First-principles data

Calculations on an O atom (neighbours Ga at 1.84 Å (which has 4 O), Ga at 1.86 Å (4 O), In at 2.27 Å (5 O)) in amorphous InGaZnO_x (In/Ga/Zn molar ratio 2/2/1) (no defects, quench #6, broadening = 1 eV, energy calibrated to expt. ZnO peak) with r2SCAN with a full core hole (remark: such values missed their lab check; a learned potential made the glass) yield an oxygen K-edge photoabsorption onset (defined by σ reaching 0.25 Mb) of 532.27 eV, an intensity-weighted mean energy of the O K-edge absorption (528–548 eV) of 538.71 eV, an O K-edge XANES peak energy (peak 1 of 4) of 533.8 eV, an energy position of oxygen K-edge XANES peak 2 of 4 of 536.5 eV, an energy of the 3rd of 4 absorption maxima at the oxygen K edge of 541.5 eV and an energy of the 4th of 4 peaks in the oxygen K-edge X-ray absorption spectrum of 546.9 eV. With LAK with a full core hole on r2SCAN geometries, we obtain for an O atom (neighbours Ga at 1.89 Å (which has 5 O), In at 2.12 Å (5 O), In at 2.34 Å (6 O), In at 2.42 Å (4 O); 2.52 Å from the defect) at an O vacancy (charge 0; the missing O was bonded to 2 In, 1 Ga and 1 Zn; nearest metals In at 1.9 Å, Ga at 2.2 Å, Zn at 2.4 Å, In at 2.8 Å and Ga at 3.5 Å) in amorphous InGaZnO_x (In/Ga/Zn molar ratio 2/3/1) (convolved with a 1 eV broadening function, energies calibrated on the observed peak of ZnO) (remark: such values missed their lab check; a learned potential made the glass) an oxygen K-edge photoabsorption onset (defined by σ reaching 0.25 Mb) of 531.42 eV, an intensity-weighted mean energy of the O K-edge absorption (528–548 eV) of 538.34 eV, an O K-edge XANES peak energy (peak 1 of 4) of 532.9 eV, an energy position of oxygen K-edge XANES peak 2 of 4 of 538.1 eV, an energy of the 3rd of 4 absorption maxima at the oxygen K edge of 540.5 eV and an energy of the 4th of 4 peaks in the oxygen K-edge X-ray absorption spectrum of 546.7 eV.